When Se on O's site in α-quartz SiO2 [P3221] (charge -1, spin 1/2, about C1 symmetry, nucleus: O with 2 Si at 1.59 to 1.67 Å, 1.67 Å from the atom with the most spin) is calculated with PBEsol on HSE06 geometries (remark: this charge is never the stable one), the isotropic ¹⁷O hyperfine coupling a is -22.5 MHz, the axial ¹⁷O hyperfine coupling b (A∥ = a + 2b) is -2.11 MHz, the quadrupole coupling eQVzz/h of ¹⁷O is -4.92 MHz and the net spin on the atom (in its Voronoi cell) is 0.018 electrons. When the Si–vacancy complex (Si_Hf–V_O) in m-HfO₂ (charge +1, spin 1/2, on the O site with 3 Hf at a mean 2.08 Å, about C1 symmetry, nucleus: O with 3 Hf at 2.04 to 2.11 Å, 3.53 Å from the atom with the most spin) is calculated with HSE06 (remark: this charge is never the stable one), the isotropic ¹⁷O hyperfine coupling a is -13.7 MHz, the axial ¹⁷O hyperfine coupling b (A∥ = a + 2b) is -3.96 MHz, the quadrupole coupling eQVzz/h of ¹⁷O is 0.73 MHz, the field-gradient asymmetry η is 0.73, the net spin on the atom (in its Voronoi cell) is 0.056 electrons and the net s spin on the atom (in its PAW sphere) is 0.002 electrons.